DFT results

AuGaTe2 (No. 122); r2SCAN; volume per atom 30.1 Å^3/atom
SrMg2Bi2 (No. 139), -1% equibiaxial strain in (001); HSE06; relative change in the (001) interplanar spacing 0.467 %